Simulation summary

formula, space group, case, theory, remark, result
Cl_O in amorphous In-Ga oxide (In:Ga = 1:2), -, -, HISS, "a learned potential made the glass; not checked against measurements; some of its traps are shallow in r2SCAN, and may ionise in a larger cell", site-to-site variation (standard deviation) of the +1/-1 defect level 0.25 eV
Sr2Pt2In, No. 15, r2SCAN-optimized geometry with lattice parameters b < c < a, r2SCAN + SOC, -, mean Fermi velocity vF 3.89 ×10⁵ m/s
monoclinic HfO2, No. 14, "interstitial Cu, charge +1, atom: Cu with 4 O at 1.91 to 2.44 Å and 4 Hf at 2.57 to 2.84 Å, part of the defect", r2SCAN ΔSCF, "such values missed their lab check, which had only other elements", Cu 2p BE shift referenced to the copper-on-hafnium defect with charge -3 3.23 eV; Cu 2p initial-state CLS vs. Cu_Hf (q = -3) 3.59 eV; core-hole screening contribution to the Cu 2p binding-energy shift with respect to substitutional Cu_Hf with charge -3 -0.36 eV
InGaZnO4, P2/m, "Mg on Zn's site next to W on In's site, Ga and Zn ordered in rows, charge +3, on the In site with 6 O at 2.15 to 2.21 Å, atom: W with 6 O at 1.87 to 2.05 Å, part of the defect", PBEsol ΔSCF on r2SCAN geometries, "such values missed their lab check, which had only other elements; less sure, as charge may have moved towards the hole", W 4f BE shift referenced to the tungsten-on-gallium defect with charge +3 -0.37 eV
gaseous ZrHCl⁺, -, cation of: chlorohydridozirconium, ωB97M-V//ωB97X-D3(BJ), -, 2S+1 (ground state) 2
3C-SiC, -, "Mn atom occupying a C lattice site, net charge +2, 3 unpaired e⁻, Mn relaxes off-site to a V-Mn_i-like complex, 1E20 defects/cc, no scattering by free electrons or holes", r2SCAN + T-matrix and Boltzmann transport, this method missed its lab check on dopants that give free carriers; leaves out scattering by the defect's spin or reorientation, mean rate of pure mass-difference scattering of phonons by defects at 2 THz 0.17 ns⁻¹; mean rate of pure mass-difference scattering of phonons by defects at 3 THz 1.0 ns⁻¹; mean rate of pure mass-difference scattering of phonons by defects at 4 THz 4.4 ns⁻¹; mean rate of pure mass-difference scattering of phonons by defects at 6 THz 56 ns⁻¹; mean rate of pure mass-difference scattering of phonons by defects at 8 THz 120 ns⁻¹; mean rate of pure mass-difference scattering of phonons by defects at 12 THz 45 ns⁻¹
α-cristobalite SiO2(101) surface with 4.9 single silanol groups per nm², -, "F atom (in F2Si; bonded to Si; one of 2 alike) of reacted SiF2 (turned into F2HOSi (with OH from the slab, on Si)), 0.61 nm⁻² coverage", PBEsol ΔSCF on r2SCAN+rVV10 geometries, "its lab check passed, but had no case like this; other products may be lower", "EB(F 1s) (adsorbate-free surface E_vac = 0, calibrated to one experimental line) 692.34 eV"
clean (2 × 1) Si(001) surface, -, "band of the antisymmetric Si-Cl stretch of Cl bonded to Si (one mode per cell) at the reacting site after the step SiH2Cl2(g) → SiHCl2* + H* (at the two atoms of one dimer (bare Si and bare Ge)), supercell cross-section 2.4 nm²", GGA-PBEsol, not checked against measurements; the product may have lower forms, IR intensity per cell with the field normal to the surface 1.0 km/mol